When TaNb3Se3S3 (space group Pm) is calculated with PET-OMat-S (machine-learned potential), the bulk modulus is 76 GPa.

When a neutral Sr self-interstitial (Sr$_\text{i}$) in Ga$_4$IrRu$_2$Sr (space group R$\bar{3}$m) (32-atom supercell) is calculated with PBEsol, the density of states within about 0.4 eV of the Fermi level is 0.543 states/eV per atom.

When V$_2$Zr(10$\bar{1}$0) surface (space group P6$_3$/mmc) (4.5-Å-thick slab) is calculated with PBEsol, the surface energy is 2.15 J/m².

When ordered Cd$_{0.375}$Zn$_{0.625}$S$_{0.625}$Se$_{0.375}$ (space group Cm) is calculated with r2SCAN, the lattice constant a is 27.17 Å, the lattice constant b is 3.975 Å and the lattice constant c is 6.970 Å.

We ran HISS on the (10-10) surface of V2ZnN (space group P63/mmc) (5.0 Å film) and found that its calculated band gap is 0.00 eV.

When La$_4$CaTe$_5$(110) surface (space group I4/mmm) (12.7-Å-thick slab) is calculated with LDA, the density of states within about 0.2 eV of the Fermi level is 0.554 states/eV per atom.

When a neutral P self-interstitial (P$_\text{i}$) in Ni$_3$RuY$_2$P$_4$ (space group P$\bar{4}$m2) (30-atom supercell, elemental reference states) is calculated with SOGGA11 (remark: doubtful: it includes the strain energy of another functional's geometry), the formation energy is 3.68 eV.

We ran r2SCAN on Al$_2$CuCo (space group Fm$\bar{3}$m) and found that its calculated band gap is 0.00 eV.